When the reaction ZrCpCl2* + Al(CH3)2Cl2* → Zr(CH3)CpCl2* + Al(CH3)Cl2* on Al-terminated D023-ZrAl3(110) is calculated with RPBE//rev-vdW-DF2, the activation barrier with respect to the separately adsorbed reactants is 1.80 eV.

When a Zn atom (bonded to 4 O; 3.38 Å from the defect) at interstitial H (charge -1; as H on metal; nearest metals Zn at 1.7 Å, Ga at 1.8 Å, Ga at 2.7 Å, Zn at 2.8 Å and Zn at 3.0 Å) in non-crystalline Ga-Zn oxide of metal composition Ga:Zn = 1:2 is calculated with r²SCAN (remark: not checked against measurements; a learned potential made the glass; usually not the lowest form at this charge; includes a lasting rearrangement of the glass; without the cell's charged background, about 0.2 eV higher per unit of positive charge; with the core hole its sign may differ), the Zn 1s binding energy shift without final-state effects, relative to the Zn average in the defect-free film is -0.45 eV and the initial-state Zn 1s core-level shift (CLS) from the same atom's binding energy in the pristine structure is -0.03 eV.